At the Boltzmann transport at a constant relaxation time (r2SCAN's bands fitted to HSE06's, with spin-orbit coupling) level, Hg2CdTe3 (Cc) (temperature: 600, bands: hse06) shows a Seebeck coefficient S at 600 K and zero doping of -136 uV/K.
According to r2SCAN, Ir$_8$YSr$_3$ (P$\bar{4}$m2, tetragonal) has a ħω_p (minimum over directions) of 2.07 eV, an ω$_p$ (maximum over directions) of 2.24 eV, an unscreened plasma frequency along a of 2.24 eV, a plasma frequency along the b axis of 2.24 eV, a plasma frequency along the c axis of 2.07 eV and a square root of the Fermi-surface average of v_F² of 2.28 10⁵ m/s.